| compound | symmetry | case | theory | result |
|---|---|---|---|---|
| Zr2Zn3 | P4/mbm | neutral Zn-site vacancy (4-fold site), 30-atom supercell, Zr-rich conditions | r2SCAN | E_f 1.9 eV |
| Ag2Sn3GeTe6 | P-1 | - | HISS | N(E) within ~0.4 eV of EF 0.282 states/eV per atom |
| MgScPt6 | P4/mmm | - | HSEsol | mean atomic volume 15 Å3/atom |
| ZrNiGe(010) slab | Pnma | film 7.7 angstroms in thickness | PBEsol | surface formation energy 2.4 J/m2 |
| Mg2HgZn2Te5 | Imm2 | (100) surface, 4.4 Å film | HISS | valence band maximum below the vacuum level 6.3 eV |
| Ni6InSn | P-6m2 | neutral In-on-Ni antisite (site 1 of 2), 24-atom host supercell, chemical potentials taken from the elemental phases | PET-OMat-S (machine-learned potential) | E_f 0.9 eV |
| AgCu2VSe4 | P-42m | neutral Ag-on-Cu antisite, 32-atom host supercell, chemical potentials taken from the elemental phases | r2SCAN+rVV10 | E_f 0.7 eV |
| Mg2Zn6S7Se | Pm | P substituting for S (site 1 of 7), 1 in 14 | r2SCAN | energy of substitution 2.7 eV |
| RuCoCuAl | F-43m | Ni-on-Ru substitution, 1 out of 8 | PBEsol | energy of substitution -0.8 eV |
| Ta3RhPt2 | P4/mmm | - | r2SCAN | N(E) within ~0.4 eV of EF 0.612 states/eV per atom; arithmetic mean of the Voigt and Reuss shear moduli 111.2 GPa; VRH Young's modulus 292.4 GPa; elastic tensor component C11 467.7 GPa; elastic tensor component C12 133.4 GPa; elastic tensor component C13 176.0 GPa |
| Pb2CdO2I2 | - | N substituting for O in a sheet, 1 in 10 | r2SCAN+rVV10 | valence band maximum below the vacuum level 5.8 eV |
| cubic double perovskite Ba2ZnUO6 | - | neutral Zn-on-Ba antisite, 30-atom host supercell, chemical potentials taken from the elemental phases | r2SCAN | E_f 5.1 eV |